Simulation summary

Compound; Symmetry; Case; Theory; Remark; Highest Γ-point phonon frequency [cm^-1]
Ca2MgSi3; R-3m; -; PET-MAD-S 1.6 (machine-learned potential); without LO-TO splitting; 393
tetragonal Ga₂SiSe; I4̄2d; (100) in-plane biaxial strain of +1%; r²SCAN; without LO-TO splitting; 408
monoclinic Ca₄PBiBr₂; P2/m; -; GGA-PBEsol; without LO-TO splitting; 251
hexagonal Ta₄ZnC₂P; P6̄m2; -; MACE-MPA-0 (machine-learned potential); without LO-TO splitting; 519